Task: estimate the DFT-r2SCAN result for TaS (R-3m).
Answer: computed band gap 0.0 eV